Computed values

When a full inhibitor layer of acetic acid (bound by AcOH + OH* → C2H3O2* + H2O) on a-Al₂O₃ (7.2 OH/nm²) (supercell area 1.11 nm², surface density 5.4 molecules per nm²) is calculated with optB88-vdW//r2SCAN+rVV10 (remark: r2SCAN+rVV10 missed its lab check on layers' densities and losses; one patch of a glass that a learned potential made; the full layer is unfavourable at 200 °C and 100 Pa; the slab has a lower form), the average reaction energy per molecule is -0.39 eV and the ΔE for re-adding the most weakly bound molecule to the layer is -0.03 eV.